Simulation summary

With HSE06, we obtain for ordered PdTe0.5Se1.5 in Pc a calculated energy band gap of 0.00 eV. With PBEsol, we obtain for AsGa2In3P4 in I-4m2 an E_form of -0.25 eV/atom. With PET-OMAD-S (machine-learned potential), we obtain for CGe10SiSn4 in P1 (under biaxial strain of -2.25% in the (001) plane) a mean atomic volume of 22.9 Å³/atom. With PBEsol, we obtain for Pb3Se2Sn2Te3 in Imm2 a ρ_calc of 7.610 g/cc, an average nearest-neighbor distance ⟨dNN⟩ of 3.066 Å, a unit-cell parameter a of 4.408 Å, a length of lattice vector b of 6.273 Å, a c of 22.09 Å and a mean distance between the lead site and the 6 closest atoms of 3.137 Å. With MACE-MPA-0 (machine-learned potential), we obtain for S8Sn3Ti in R-3m an arithmetic mean of the Voigt and Reuss shear moduli of 26.60 GPa, a Hill Young's modulus EH of 67.39 GPa, an elastic stiffness constant C11 of 91.14 GPa, an elastic stiffness constant C12 of 30.48 GPa, an elastic stiffness constant C13 of 25.71 GPa and an elastic stiffness constant C33 of 88.05 GPa. Calculations on C4H8N10O8 in P-1 with SevenNet-0+D3(BJ) (machine-learned potential) (remark: without LO-TO splitting) yield an ω_max(Γ) of 3344 cm-1. With vdW-DF2, we obtain for Lu2Pt in Pnma a DOS within ~0.4 eV of EF of 0.874 states/eV per atom. Calculations on AlGaIn2Ni12 in I4/mmm (under biaxial strain of -0.8% in the (001) plane) with PBEsol+DMFT yield a maximum dynamically screened moment of a d shell in the paramagnetic state of 0.189 μ_B, a largest equal-time local magnetic moment of any d shell of 1.013 μ_B and a quasiparticle mass renormalization of 1.755. With rSCAN, we obtain for CoFe2Mn in P4/mmm a total magnetic moment per atom of 1.97 μ_B/atom. Calculations on Cl2Sr in Pnnm with PBEsol (remark: without LO-TO splitting) yield an ω_max(Γ) of 230 cm-1. With LDA, we obtain for ferroelectric LiTaO3 in R3c a calculated minimum direct band gap of 3.725 eV. Experiment gives it a smallest direct gap of 4.9 eV (298 K). With SCAN+rVV10, we obtain for K2MgSSe3Zr in C2/m (C2/m site ordering, fraction of unlike pairs = 44%) (remark: doubtful: it includes the strain energy of another functional's geometry) an E_form of -1.58 eV/atom. Calculations on S6Sn2Ta in R-3 ([11-20], [0001] shear strain component = +0.75%) with LDA yield a DOS within ~0.2 eV of EF of 0.231 states/eV per atom. With LAK, we obtain for GaIn3N3Sb in P3m1 a DOS within ~0.2 eV of EF of 0.172 states/eV per atom. With SevenNet-0+D3(BJ) (machine-learned potential), we obtain for Br2H2Si in C2/c a mean atomic volume of 22.4 Å³/atom. Calculations on Cs2I6InLu in P4/mmm (P4/mmm site ordering, fraction of unlike pairs = 67%) with HSE06 yield a calculated energy band gap of 1.77 eV.